DFT results

Ba2LuSbO6 in R-3m, on the lattice of Ba2LuBiO6 / r²SCAN / calculated energy gap: 3.75 eV
Y4AgCd in P4/mmm / HSE06 / calculated energy gap: 0.00 eV
ordered Ta3Al0.5Ga0.5 in No. 200 / PBEsol / calculated energy gap: 0.00 eV
CdTe, +1.5% shear deformation between [110] and [001] / HSE06 / calculated energy gap: 1.48 eV; vs measured: unstrained CdTe (sphalerite, F-43m): band gap 1.5 eV (at Γ)
PbTe3 in P4/mmm / HSE06 / calculated energy gap: 0.00 eV
BeMg2Zn2Te5 in R3m / DSH / calculated energy gap: 3.17 eV
ZrS2Br2 in C2/m, -1% biaxial strain in the (001) plane / BEEF-vdW / calculated energy gap: 1.55 eV
ordered Ga0.5Al0.5P0.5Sb0.5 in No. 25, (010) plane strained biaxially by +2% / HSE06 / calculated energy gap: 0.64 eV